Calculated properties

Crystal; Symmetry; Theory; Energy of mixing from Cs4Ag2PAs and Rb4Ag2PAs in the Amm2 structure [meV/atom]
Ag2Rb3CsPAs; Pm; HSE06; 5.032